DFT results

Compound; System; Functional; Remark; Result
amorphous Ga2O3; I dopant on an O site (I_O), site-averaged; HSE06; "this method failed its lab check; a learned potential made the glass; only 2 of 6 sites gave a value"; "E(+1/0) - E_VBM 4.19 eV; E_CBM - E(+1/0) -0.41 eV; E(0/-1) - E_VBM 2.90 eV; E_CBM - E(0/-1) 0.88 eV"
amorphous InGaZnO4; Co dopant on a Ga site (Co_Ga), site-averaged; r2SCAN; "the same calculation in HSE06 failed its lab check; a learned potential made the glass"; "E(+1/0) - E_VBM 0.45 eV; E(0/-1) - E_VBM 1.77 eV"
amorphous GeO2; Rh on Ge's site, mean over sites; HSE06; "this method failed its lab check; a learned potential made the glass"; "E(+1/0) - E_VBM 1.61 eV; E_CBM - E(+1/0) 3.62 eV; E(0/-1) - E_VBM 3.30 eV; E_CBM - E(0/-1) 1.92 eV"
amorphous AlN; Zr dopant on an Al site (Zr_Al), site-averaged; HSE06; "this method failed its lab check in oxides; a learned potential made the glass; the carrier often lies away from the defect"; "E(+1/-1) - E_VBM 3.03 eV; E_CBM - E(+1/-1) 0.49 eV"
amorphous La2Hf2O7; Mo dopant on a Hf site (Mo_Hf), site-averaged; HSE06; "this method failed its lab check; a learned potential made the glass"; "E(+2/+1) - E_VBM 2.29 eV; E_CBM - E(+2/+1) 3.04 eV; E(+1/0) - E_VBM 3.05 eV; E_CBM - E(+1/0) 2.28 eV; E(0/-1) - E_VBM 3.65 eV; E_CBM - E(0/-1) 1.68 eV"
amorphous Al2O3; electrons trapped by the film itself, site-averaged; r2SCAN; "the same calculation in HSE06 failed its lab check; a learned potential made the glass"; "E(0/-1) - E_VBM 4.84 eV; E(-1/-2) - E_VBM 4.18 eV; E(0/-2) - E_VBM 4.51 eV"
amorphous WO3; F interstitial (F_i), site-averaged; r2SCAN; "the same calculation in HSE06 failed its lab check; a learned potential made the glass"; E(0/-1) - E_VBM 0.27 eV
amorphous Al2MgO4; Hf dopant on an Al site (Hf_Al), site-averaged; r2SCAN; "the same calculation in HSE06 failed its lab check; a learned potential made the glass"; "E(+1/0) - E_VBM 4.01 eV; E(0/-1) - E_VBM 4.05 eV; E(+1/-1) - E_VBM 4.03 eV"
amorphous TeO2; S dopant on an O site (S_O), site-averaged; r2SCAN; "the same calculation in HSE06 failed its lab check; a learned potential made the glass"; "E(+2/+1) - E_VBM 1.39 eV; E(+1/0) - E_VBM 0.48 eV; E(0/-1) - E_VBM 2.62 eV; E(+2/0) - E_VBM 0.93 eV"
amorphous ZrO2; Cu interstitial (Cu_i), site-averaged; HSE06; "this method failed its lab check; a learned potential made the glass"; "E(+3/+2) - E_VBM 0.68 eV; E_CBM - E(+3/+2) 4.53 eV; E(+2/+1) - E_VBM 2.13 eV; E_CBM - E(+2/+1) 3.08 eV; E(+1/0) - E_VBM 4.51 eV; E_CBM - E(+1/0) 0.70 eV"
amorphous HfO2; interstitial Au, mean over sites; HSE06; "this method failed its lab check; a learned potential made the glass"; "E(0/-1) - E_VBM 2.97 eV; E_CBM - E(0/-1) 2.68 eV; E(+3/+1) - E_VBM 1.46 eV; E_CBM - E(+3/+1) 4.20 eV; E(+1/-1) - E_VBM 3.40 eV; E_CBM - E(+1/-1) 2.26 eV"
amorphous SiO2; Ir dopant on a Si site (Ir_Si), site-averaged; HSE06; "this method failed its lab check; a learned potential made the glass; HSE06 spreads holes too much in silica"; "E(+1/0) - E_VBM 1.81 eV; E_CBM - E(+1/0) 5.68 eV; E(0/-1) - E_VBM 4.32 eV; E_CBM - E(0/-1) 3.18 eV; E(-1/-2) - E_VBM 6.36 eV; E_CBM - E(-1/-2) 1.13 eV"
amorphous HfSiO4; As on Hf's site, mean over sites; r2SCAN; "the same calculation in HSE06 failed its lab check; a learned potential made the glass"; "E(+1/0) - E_VBM 1.86 eV; E(0/-1) - E_VBM 1.07 eV; E(+1/-1) - E_VBM 1.46 eV"
amorphous La2Si2O7; Al interstitial (Al_i), site-averaged; HSE06; "this method failed its lab check; a learned potential made the glass"; "E(+3/+2) - E_VBM 4.38 eV; E_CBM - E(+3/+2) 1.45 eV; E(+2/+1) - E_VBM 3.71 eV; E_CBM - E(+2/+1) 2.12 eV; E(+3/+1) - E_VBM 4.05 eV; E_CBM - E(+3/+1) 1.79 eV"
amorphous SnO2; vacant O site (Va_O), site-averaged; r2SCAN; "the same calculation in HSE06 failed its lab check; a learned potential made the glass; only 1 of 6 sites gave a value"; E(0/-2) - E_VBM 2.23 eV
amorphous Hf2Si2N2O5; S dopant on an O site (S_O), site-averaged; r2SCAN; "the same calculation in HSE06 failed its lab check in oxides; a learned potential made the glass"; "E(+2/+1) - E_VBM 0.80 eV; E(+1/0) - E_VBM 0.16 eV; E(0/-1) - E_VBM 3.14 eV; E(+2/0) - E_VBM 0.48 eV"